DFT results

H/Ge(100)-(2×1) with H-Ge-Ge-H dimers, etch step (*Ge)2(*GeH)Ge• + CHF3(g) → (*Ge)2(*GeH)GeF + CHF2(g) (the dangling bond taking F from CHF3), 1.28 nm² surface cell | r2SCAN+rVV10 | Ge-F distance at the transition state (a bond that the reaction forms) 2.03 Å | fluorine–carbon separation in the transition state for the bond that breaks 1.81 angstrom | lower bound on the imaginary frequency of the transition state 583 cm-1